Calculated properties

Formula  Space group  Functional  Volume per atom [Å³/atom]
Pd2Al  Pnma  SevenNet-0 (machine-learned potential)  14.8
Cd5SSe2Te2  R3m  Stillinger-Weber (force field)  29.5
cubic Pb3SnSe4  Pm-3m  AM05  28.2
monoclinic AlGa2InP3As  Cm  LDA  21.9
orthorhombic Pt2GeSi  Pmc2_1  PET-MAD-S 1.6 (machine-learned potential)  15.8
monoclinic Sn4Ni2CoAu  P2/m  PET-OMat-S (machine-learned potential)  18.8
monoclinic Nb3Ta3C4N2  Pm  PBE  12.0
trigonal In6P3SbAs2  P31m  PBEsol  27.7